Computed values

crystal; space group; system; method; γ_surf [J m-2]
InBa₃O; Pm-3m; (100) facet, terminated by half a plane of Ba₂O, with BaIn beneath; r2SCAN+rVV10; 0.67
Al₁₃Mn₂; P-1; (010) facet, Al-terminated, with MnAl₂ beneath; r²SCAN; 1.26
BiTi; P6₃/mmc; (10-10) facet, Bi-terminated, with 2 Ti beneath; r²SCAN; 0.93
Ta3O7F; Cmmm; (131) surface, ending in half a plane of OF over 2 O; r²SCAN; 0.92
SnNi₆Y₁₂; Im-3; (100) facet, terminated by 4 Y, with Ni beneath; r²SCAN; 1.23
Pt₂Hf₂Mg; P4/mbm; (201) facet, Pt-terminated, with Hf beneath; r²SCAN; 1.61
CdCu₄Ho; F-43m; (110) facet, terminated by half a plane of Cu, with HoCu₂Cd beneath; r²SCAN; 1.62
Au₂Ba₃; R-3; (0001) facet, terminated by half a plane of Ba, with 3 Ba beneath; r²SCAN; 0.43
In₄As₃Te; I-42m; (101) facet, terminated by half a plane of As, with In beneath; r2SCAN+rVV10; 0.55
GdO₂; C2/m; (001) facet, O-terminated, with Gd beneath; r²SCAN; 1.00
MoEuO₄F; P2₁/c; (001) facet, O-terminated, with F (out of OF), O (out of OF) and Mo beneath; r²SCAN; 0.59
PbS₃; P2₁/m; (100) facet, Pb-terminated, with S beneath; r2SCAN+rVV10; 0.23
LaPd2Si2; I4/mmm; (001) surface, ending in half a plane of La over Si; r²SCAN; 1.53
Ca₂SrBa₃Te₆; C2/m; (100) facet, Te-terminated, with BaCaTe beneath; r2SCAN+rVV10; 0.41
HoNi2B2C; I4/mmm; (101) surface, ending in half a plane of Ho over Ni; r²SCAN; 2.21
MnTiF6; Fm-3m; (100) surface, ending in F over MnTiF4; r2SCAN+U; 0.32